Computed values

Calculations on aluminum replacing lanthanum in hexagonal La2O3 (space group P-3m1, no. 164) (charge -1, spin 1/2, about Cs symmetry, nucleus: Al with 4 O at 1.79 to 1.81 Å, part of the defect, 3.92 Å from the atom with the most spin) with PBEsol on HSE06 geometries (remark: the cell is far too small for this state; the isotropic part lacks core polarization) yield an isotropic ²⁷Al hyperfine coupling a of 15.9 MHz and an axial ²⁷Al hyperfine coupling b (A∥ = a + 2b) of 0.29 MHz.

Calculations on the dissociation of adsorbed NH3 into adsorbed NH2 and H on Ir(111) at an EtCp precoverage of 1.9 nm⁻² (in-plane cell area 1.61 nm²) with harmonic transition-state theory on optB88-vdW//rev-vdW-DF2 (remark: the same calculation in rev-vdW-DF2 missed its lab check on clean surfaces' barriers) yield a log10 of the forward rate constant in s⁻¹ (200 °C) of 1.1, a log10 of the forward rate constant in s⁻¹ (300 °C) of 3.1, a log10 of the forward rate constant in s⁻¹ (400 °C) of 4.5 and a log10 of the backward rate constant in s⁻¹ (300 °C, per site at unit coverages) of 6.8.

With PBE0-D3(BJ) on r2SCAN+rVV10 geometries, we obtain for the reaction Si-C + H2O → Si-OH + H-C of one molecule with one Si-C bond in non-crystalline SiOCN with 11 atom % H (represented by Si40O40N18C10H14) (attack at the Si of one SiO3C1 unit, 1.98 Å bond picked for low saddle-point energy, leaving C attached to 2 H and 2 Si at 101°, 102° and 140° to this bond) (remark: the glass is a bond-switching model) a calculated gap of the cell at Γ (before the molecule comes) of 6.46 eV, a calculated gap of the cell at Γ (with the molecule beside it, before it reacts) of 6.57 eV, a calculated gap of the cell at Γ (at the transition state) of 5.90 eV and a calculated gap of the cell at Γ (in the product) of 6.59 eV.

Calculations on an atomic O adsorbate on the (0001)-oriented surface of Ru (space group P63/mmc, no. 194) (unreconstructed vicinal (01-19) surface with alternating A and B steps, mean terrace width 10.5 Å, O at the close-packed B step (triangular microfacet), bound to 1 step-edge, 1 terrace and 2 step-foot Ru atoms, one O per 8.1 Å of step length) with PBEsol (remark: not checked against measurements; on a coarse k-mesh; may be a saddle) yield an energy above its best site at the step of 1.08 eV.

Calculations on one Ar atom in amorphous TiO2 network (most stable location in one simulation box, center-to-nearest-atom distance in undisturbed glass: 2.11 Å, shortest contact: Ar···O 2.61 Å) with PBE0-D3(BJ) on r2SCAN+rVV10 geometries (remark: not checked against measurements; a learned potential made the glass) yield a solution energy (from the free gas, negative if bound) of 1.16 eV.

Calculations on zirconium replacing silicon complexed with a vacancy on the silicon sublattice in low quartz (SiO2) (charge -1, spin 1/2, about C1 symmetry, nucleus: Si with 4 O at 1.61 Å, 3.26 Å from the atom with the most spin) with DD-PBE0 on HSE06 geometries (remark: the isotropic part lacks core polarization) yield an isotropic ²⁹Si hyperfine coupling a of 0.28 MHz and an axial ²⁹Si hyperfine coupling b (A∥ = a + 2b) of -0.35 MHz.

Calculations on Sc-substituted Pbca ZrO2 (antipolar orthorhombic), Sc/(all cations) = 6.25%, compensating O vacancy site fraction = 1.56% (Zr30Sc2O63 SQS supercell, one configuration, matched to the polar phase's (001) plane at -2% biaxial strain, own lowest-energy orientation) with LDA (remark: not checked against measurements) yield a calculated band gap (counting any defect levels) of 3.4 eV.

Calculations on the ligand-exchange pathway from SiH(CH3)3 + Zn(C2H5)2 to SiH(CH2CH3)(CH3)2 + Zn(C2H5)(CH3) in the gas phase with transition-state theory with Eckart tunneling on PW6B95-D3(BJ)//ωB97X-D3(BJ) (remark: not checked against measurements) yield a log10 of the rate constant in cm³ molecule⁻¹ s⁻¹ (100 °C, high-pressure limit) of -41.1, a log10 of the rate constant in cm³ molecule⁻¹ s⁻¹ (200 °C, high-pressure limit) of -35.7, a log10 of the rate constant in cm³ molecule⁻¹ s⁻¹ (300 °C, high-pressure limit) of -32.1 and a log10 of the rate constant in cm³ molecule⁻¹ s⁻¹ (400 °C, high-pressure limit) of -29.6.

With r2SCAN, we obtain for a substitutional nitrogen impurity (N_O) in low-density (4.75 g cm⁻³) amorphous InGaZnO4 (at EF = E_CBM, against ½N2 and ½O2) (remark: a learned potential made the glass; not checked against measurements, and a related check on crystals missed; a single hole may be bound too weakly) a standard deviation over sites of the formation energy (charge 0) of 0.18 eV.

With rev-vdW-DF2, we obtain for the elementary step CHC* → CH* + C* over Rh(111) in the presence of 4.0 preadsorbed I* per nm² (in-plane cell area 1.01 nm²) (remark: the saddle has no imaginary mode on a rigid slab; the barrier may be too low, as DFT didn't follow the whole path) a C-C distance in the transition state (breaking bond) of 1.95 Å, a net Bader charge on the adsorbate in the transition state of -0.55 e and a zero-point correction to the forward barrier of -0.06 eV.

With r2SCAN, we obtain for glide on (0001) with slip vector 1/3[1-100] in ZnO (space group P63mc, no. 186) (glide set, n = 10×10²⁰ cm⁻³) a slip vector length of 1.868 Å.

Calculations on a vacancy on the aluminum sublattice in RuAl (space group Pm-3m, no. 221) with r2SCAN + dilute-defect thermodynamics (remark: this method missed its lab check on diffusion in compounds; uses lower magnetic states in which it wasn't relaxed) yield an effective (Arrhenius) formation energy at 300 °C (stoichiometric crystal) of 3.36 eV, an effective (Arrhenius) formation energy at 300 °C (0.2 at.% excess Al) of 3.84 eV and an effective (Arrhenius) formation energy at 300 °C (0.2 at.% excess Ru) of 2.88 eV.

Calculations on ZnO (P63mc) with Cd on 2.78% of the Zn sites (1.2×10²¹ cm⁻³) (periodic array of neutral dopants, at the undoped r2SCAN lattice, no spin-orbit coupling) with r2SCAN (remark: not checked against measurements) yield a number of free carriers per dopant in the host's bands of 0.00.

With scalar-relativistic r2SCAN, we obtain for an isolated pair of neutral S and Cd atoms (lowest electronic state found, the interaction energy over the bare nuclei's repulsion) (remark: not checked against measurements) a screening function (2 Å apart) of -0.000124 and a screening function (2.2 Å apart) of -0.000242.

With PBEsol, we obtain for a substitutional potassium atom in C (space group Fd-3m, no. 227) (q = +1, spin state 2S = 2) (remark: from a small supercell, whose images affect the defect strongly; rough, as it relaxed to another structure than r2SCAN's; that move may be an artifact of one k-point; rough, as its distortion may be an artifact of one k-point) an on-site force constant of K (softest direction) of 16.0 eV/Å², an on-site force constant of K (intermediate direction) of 20.8 eV/Å² and an on-site force constant of K (stiffest direction) of 39.6 eV/Å².

Calculations on the coincidence interface of NiAl(110) with Si-terminated 3C-SiC(111) (periodic interface cell with 10:14 surface cells, 10.9° between the lattices, SiC strain 1.4% × -0.6%) with r2SCAN+rVV10 (remark: not checked against measurements; an idealized interface) yield a work of cleaving inside the NiAl, leaving its interfacial layer attached of 3.90 J/m².